Simulation summary

amorphous multicomponent oxide with In, Ga and Zn cations in a mole ratio of 2:1:1, Zn atom (bonded to 3 O at 1.84 to 1.96 Å), pristine structure from quench run 6 by r2SCAN meta-GGA (remark: such values missed their lab check; a learned potential made the glass) -> quadrupole coupling C_Q of ⁶⁷Zn 53.2 MHz, field-gradient asymmetry η 0.47